Formula	Case	Method	Remark	Nearest Ta neighbor distance of the C solute [angstrom]	Nearest Mo neighbor distance of the C solute [angstrom]	Q_Bader(C solute) [e]	Voronoi volume of the C solute [Å3]
carbon at the coincidence-lattice interface between Mo(110) and bcc Ta(110)	energetically preferred site, coverage of one solute per 0.63 nm², surface cells matched 9:8, misorientation 19.5°, Ta in-plane strains 1.1% and 1.1%	r2SCAN	an idealized interface, with no sites tried inside the Ta; an atom of the conductor has entered the other material	2.00	2.31	-1.92	9.8